Calculated properties

rev-vdW-DF2 run on CH2N(CH2)CHC(CH2)O(ads) on Cu(111) finished: nearest surface Cu distance from adsorbate C = 2.06 Å, nearest surface Cu distance from adsorbate O = 2.02 Å, longest C-C bond length in the adsorbate = 1.46 Å, C–O bond distance in the adsorbate = 1.30 Å, longest C-N bond length in the adsorbate = 1.44 Å